Calculated properties

NbS2Se2W in P-6m2, neutral W vacancy, 24-atom host supercell, chemical potentials taken from the elemental phases by PBE+D3(BJ) => formation energy E_f 6.07 eV